Computed values

V(Se)^{0} in TaNbS3Se (space group #156) (calculated in a cell of 24 atoms) was studied in optB88-vdW (remark: doubtful), where its DOS near EF (about ±0.4 eV) equals 0.529 states/eV per atom.

Hf2TiWSi8 (space group C222) was studied in SCAN, where its DOS near EF (about ±0.4 eV) equals 0.288 states/eV per atom.

Co4NiCu (space group Cm) was studied in rSCAN, where its DOS near EF (about ±0.4 eV) equals 0.873 states/eV per atom, its electron spin polarization in an energy window around EF equals -67.91 % and its largest local magnetic moment (spin contribution) equals 1.868 μ_B.

Within LDA, V(Se)^{0} in Nb2S3Se (space group #156) (calculated in a cell of 24 atoms) (remark: doubtful) is found to have a DOS near EF (about ±0.4 eV) of 0.554 states/eV per atom.